AuAl (Pnma, no. 62) / r2SCAN+rVV10 / volume per atom: 17.1 Å3/atom